First-principles data

When CaYb [#59] (-2.25% axial strain along [100] at fixed cross-section) is calculated with GGA-PBEsol (remark: doubtful), the D(E) averaged from about 0.2 eV below to about 0.2 eV above EF is 1.012 states/eV per atom and the E_strained − E_unstrained is 2.157 meV per atom.

When 3C-GaP (+2% (110) biaxial strain, out-of-plane dimension fixed) is calculated with GGA-PBEsol, the calculated minimum direct energy gap is 1.391 eV. When unstrained GaP (zincblende, F-43m) is measured, the smallest direct gap is 2.78 eV (300 K).

We ran GGA-PBEsol on CdZn3SO3 [#6] ((001)-plane biaxial strain: +0.75%) and found that its calculated minimum direct energy gap is 0.212 eV.

We ran GGA-PBE on Cs2Au2Br5I [Fmm2] and found that its theoretical density is 5.084 g/cm^3, its average nearest-neighbor distance is 2.827 Å, its lattice parameter along the a axis is 11.45 Å, its b-axis length is 11.89 Å, its lattice constant c is 11.38 Å and its average first-shell bond length around the I site is 2.704 Å.